DFT results

HSE06 gives a Si dangling bond (backed by two C and one O) with added H near the interface of SiO2 on 3C-SiC(001) (0.8 Å into the 3C-SiC from interface 2) (remark: one site in one model; a lower structure may be missing; this method missed its lab check) a binding energy (positive if bound) relative to interstitial H 3.5 Å into the 3C-SiC (Fermi level at the VBM of 3C-SiC) of -0.18 eV, a binding energy (positive if bound) relative to interstitial H 3.5 Å into the 3C-SiC (Fermi level at mid-gap of 3C-SiC) of 2.04 eV and a binding energy (positive if bound) relative to interstitial H 3.5 Å into the 3C-SiC (Fermi level at the CBM of 3C-SiC) of 2.99 eV.